First-principles data

The O atom (of those within 4 Å) whose 1s level changes most at an O vacancy holding one H (charge +1) in amorphous In-Ga-Zn oxide (In:Ga:Zn = 2:1:1) was studied in LAK on r²SCAN geometries (remark: such values missed their lab check; a learned potential made the glass; some sites include a lasting rearrangement of the glass), where its mean magnitude of the ¹⁷O quadrupolar coupling constant C_Q over 24 sites equals 2.85 MHz, its 24-site minimum of the magnitude of C_Q = eQV_zz/h for O-17 equals 0.56 MHz, its largest absolute ¹⁷O quadrupole coupling constant C_Q among 24 sites equals 5.73 MHz and its standard deviation (1σ) of the magnitude of the ¹⁷O quadrupolar coupling constant C_Q over 24 sites equals 1.27 MHz.
the exchange reaction ZrF4(g) + BCl3(g) → ZrClF3(g) + BCl2F(g) was studied in transition-state theory with Eckart tunneling on r²SCAN-D4//ωB97X-D3(BJ) (remark: not checked against measurements; overstated, as the saddle lies below the reactants), where its log₁₀ of the rate coefficient in cm³ molecule⁻¹ s⁻¹ at 100 °C in the high-pressure limit equals -12.6, its log₁₀ of the rate coefficient in cm³ molecule⁻¹ s⁻¹ at 200 °C in the high-pressure limit equals -12.8, its log₁₀ of the rate coefficient in cm³ molecule⁻¹ s⁻¹ at 300 °C in the high-pressure limit equals -12.9 and its log₁₀ of the rate coefficient in cm³ molecule⁻¹ s⁻¹ at 400 °C in the high-pressure limit equals -13.0.
A freestanding 1.17-nm-thick (112)-oriented thin film of Al3Hf (space group I4/mmm) (D0₂₂ (tI8) phase, 5-atomic-layer film, temperature 300 K, current flowing along [11-1]) was studied in RPBE on rescaled r²SCAN geometries (remark: not checked against measurements), where its G_ball/W (ΔE_F = -0.2 eV) equals 5.90 G₀/nm, its G_ball/W (ΔE_F = -0.1 eV) equals 5.63 G₀/nm, its G_ball/W (ΔE_F = +0.1 eV) equals 7.04 G₀/nm and its G_ball/W (ΔE_F = +0.2 eV) equals 6.73 G₀/nm.
An O atom (bonded to 2 In and 2 Zn; 2.86 Å from the defect) at interstitial H (charge +1; as a hydroxyl; nearest metals Zn at 2.3 Å, Zn at 2.4 Å, In at 2.5 Å, In at 2.7 Å and Zn at 2.9 Å) in amorphous oxide of In and Zn in the atomic ratio 1:5 was studied in HSE06 on r²SCAN geometries (remark: such values missed their lab check; a learned potential made the glass), where its ¹⁷O quadrupolar coupling constant C_Q equals 4.73 MHz.
Within optB88-vdW//rev-vdW-DF2, the reaction MoOCl3* → MoCl3* + O* on Mo(110) precovered with 7.1 CH3 per nm² (1.12 nm² cell) (remark: the same calculation in rev-vdW-DF2 missed its lab check on clean surfaces' barriers; the layer rearranges into a higher form than its reference, and a lower one may exist; the saddle has no imaginary mode on a rigid slab; further bonds break past the saddle) is found to have an activation energy from the adsorbed reactant of 0.54 eV.
Zn on Al's site in zinc-blende AlAs (space group F-43m) (in its lowest form at each charge) was studied in DD-r²SCAN (remark: not checked against measurements), where its isotropic elastic dipole in charge state -1 with the Fermi level at the VBM (positive for lattice expansion) equals 0.2 eV.
An O monovacancy next to Mg substituting for Si in quartz (silicon(IV) oxide) (space group P3221) (spin-polarized, total moment 0 μB at charge state 0 and 1 μB at charge state -1, not the lowest-energy structure but a metastable one at charge state 0) was studied in HISS (remark: it has rearranged away from the named sites; one vibration describes it poorly; such barriers missed their lab check, and real ones can be far lower), where its electron capture barrier from Marcus theory (initial charge state 0) equals 0.13 eV, its classical hole capture barrier at charge -1 from the configuration coordinate diagram equals 1.29 eV and its Marcus barrier for hole capture in charge state -1 equals 0.38 eV.
An O atom (bonded to 4 Hf at 2.17 to 2.24 Å; 3.1 Å from the defect's centre; 2.6 Å into the monoclinic HfO2 from the interface) at an O vacancy (charge -1; spin moment 1 μB; 0.8 Å into the monoclinic HfO2 from the interface) in a stack of monoclinic HfO2(001) on amorphous SiO2 was studied in r²SCAN ΔSCF on HSE06 geometries (remark: atoms' shifts narrowly missed their lab check; one small model of the interface; the mean of any spin-split line), where its change in the same atom's O 1s binding energy on introducing the defect equals -0.28 eV.
Within r²SCAN-D4/SMD//B3LYP-D4 with 12 explicit outer waters, the aqueous equilibrium [Hf(C2H3O2)(OH)(H2O)4]²⁺ + H2O ⇌ [Hf(C2H3O2)(OH)2(H2O)4]⁺ + H⁺ (ligand, in any protonation state: acetate) (remark: the same calculation in ωB97M-V/SMD missed its lab check; the method's mean absolute error on like measurements is 2.6 log units) is found to have an ionisation constant pKa at 25 °C of 2.4.
Mn substituting for Si in 3C-carborundum (space group F-43m) (3C polytype, charge +1, spin 1, about Td symmetry, nucleus: Mn with 4 C at 1.92 Å, part of the defect and with the most spin) was studied in HSE06 (remark: not checked against measurements; may be spin-contaminated), where its nuclear quadrupole coupling constant of ⁵⁵Mn equals 0.00 MHz.
Within harmonic transition-state theory on RPBE//rev-vdW-DF2, the reaction PtCl2(CO)2* → PtCl2(CO)* + CO* on Si-terminated PtSi(011) (axes b < a < c) precovered with 5.7 I per nm² (A = 1.58 nm²) (remark: the surface itself rearranges; it may split as it lands; the layer rearranges into a higher form than its reference, and a lower one may exist; getting through the layer probably has a higher barrier; only an estimate, as no saddle converged; may be too fast, as any rise to the separated fragments isn't counted; the reactant is unbound in this method, so this means little) is found to have a log₁₀ of the forward rate constant k_f (s⁻¹) at 200 °C of -15.9, a log₁₀ of the forward rate constant k_f (s⁻¹) at 300 °C of -10.8 and a log₁₀ of the forward rate constant k_f (s⁻¹) at 400 °C of -7.3.
Within harmonic transition-state theory on r²SCAN+rVV10//rev-vdW-DF2, the reaction Si3H8* → SiH3SiH2SiH2* + H* on Si-terminated IrSi(011) (axes b < a < c) precovered with 4.4 PF3 per nm² (A = 1.57 nm²) (remark: the same calculation in rev-vdW-DF2 missed its lab check on clean surfaces' barriers) is found to have a log₁₀ of the forward rate constant k_f (s⁻¹) at 200 °C of 3.1, a log₁₀ of the forward rate constant k_f (s⁻¹) at 300 °C of 4.4, a log₁₀ of the forward rate constant k_f (s⁻¹) at 400 °C of 5.3, a log₁₀(k_−1/s⁻¹), reverse step, per site with θ = 1 for each reacting adsorbate, T = 300 °C of -2.8 and a decadic logarithm of the reactive sticking coefficient at 300 °C in the absence of blocking by the layer of -9.0.
Ordered Ni-for-W substitution (1 per 16 W sites) in wolfram (space group Im-3m) (charge-neutral W15Ni cell with Pm-3m symmetry, uniaxial tensile loading along [100], all other stress components relaxed to zero) was studied in r2SCAN, where its volumetric strain at a tensile strain of 13.5% equals 4.0 %, its volumetric strain at a tensile strain of 15% equals 4.1 % and its volumetric strain at a tensile strain of 17.5% equals 4.0 %.
Co/Si-terminated CoSi2(110) with adsorbed CH2CCC was studied in r²SCAN+rVV10//rev-vdW-DF2 (remark: the same calculation in rev-vdW-DF2 missed its lab check), where its formation energy relative to CH4(g) and H2(g) equals 5.91 eV.
Rh substituting for Ga in gallium monoarsenide (total magnetic moment 2 μB for q = 0 and 3 μB for q = -1) was studied in r2SCAN (remark: the spin is unsure), where its mass-weighted lattice relaxation ΔQ between the 0 and -1 charge states equals 2.19 amu^½ Å and its max. atomic displacement, 0/-1 equals 0.09 angstrom.
Within r2SCAN, a regular O atom near the interface of Al2O3 on cation-terminated In0.5Ga0.5As(001) (1.0 Å into the amorphous Al2O3 from interface 1, the upper cation-terminated (001) face of In0.5Ga0.5As against Al2O3, total charge +1, reaction: H in a bond of the channel → H on the interface's O) (remark: one path at one site in one model; not checked against measurements) is found to have an E_a (forward) of 0.29 eV, a reverse barrier of 1.32 eV and a reaction energy (negative = exothermic) of -1.03 eV.